{"formula": "BH3 on B-precovered Ir(111) (21.3 B/nm²)", "case": "1.03 nm² cell", "xc": "rev-vdW-DF2", "remark": "the surface itself rearranges; the search may have missed a lower arrangement of the layer", "shortest bond from adsorbate B to surface B [Å]": 1.70, "shortest bond from adsorbate H to surface B [Å]": 1.39, "longest B-H bond length within the adsorbate [Å]": 1.32}
{"formula": "BH3 on B-precovered Mo(110) (23.2 B/nm²)", "case": "1.12 nm² cell", "xc": "rev-vdW-DF2", "shortest bond from adsorbate B to surface B [Å]": 1.77, "shortest bond from adsorbate H to surface B [Å]": 1.30, "longest B-H bond length within the adsorbate [Å]": 1.40}